Computed values

compound	system	method	remark	C 1s binding energy shift vs. C bound to 3 H and N in HfCp(NMe2)3 vapor [eV]
(101) surface of α-cristobalite SiO<sub>2</sub> with a single-silanol density of 4.9 nm⁻²	C atom (in C4H14HfN3; bonded to 3 H and N; one of 4 alike) of the adsorbed product of the step O-Hf(C5H5)(NMe2)2* + NH3 → O-Hf(NH2)(NMe2)2* + CpH (earlier: HfCp(NMe2)3 binds at O-H and loses NMe2 as HNMe2), θ = 0.61 nm⁻²	PBEsol ΔSCF on r2SCAN+rVV10 geometries	not checked against measurements; the product may have lower forms	0.10